BaSnNb2O8 (space group C2/m) by HSE06 → theoretical E_g 5.9 eV
tetragonal Sc4Pd5Ag (space group P4/mmm), (1 1 0) facet, t_film = 7.0 Å by rev-vdW-DF2 → electron work function 4.0 eV
tetragonal Au4Cu (space group I4/mmm), (1 0 1) facet, t_film = 11.3 Å by rev-vdW-DF2 → DOS near E_F (about ±0.2 eV) 0.302 states/eV per atom
orthorhombic Sr2PtZn7 (space group C222), point defect Ni_Zn (site 4 of 5), sublattice concentration 1/21 by r2SCAN → DOS near E_F (about ±0.4 eV) 0.468 states/eV per atom
tetragonal ScFeGe (space group P4/nmm), neutral point defect V_Sc, supercell of 24 atoms by r2SCAN+rVV10 → DOS near E_F (about ±0.4 eV) 0.538 states/eV per atom, spin polarization near the Fermi level -20.38 %, total spin moment m_s of the cell 22.87 μB, maximum spin magnetic moment on a single atom 2.893 μB
Ta5Ti3C8 (space group C222), neutral Ti-on-Ta antisite (site 2 of 4), 32-atom cell by r2SCAN+SOC → DOS near E_F (about ±0.4 eV) 0.285 states/eV per atom
monoclinic Rb3FeO3 (space group C2/m), point defect In_Fe, sublattice concentration 1/4 by MS0 (remark: doubtful: it includes the strain energy of another functional's geometry) → substitution energy E_sub 0.4 eV
tetragonal CdZnSiGeAs4 (space group I-4) by vdW-DF3-opt2 → formation enthalpy -0.1 eV atom⁻¹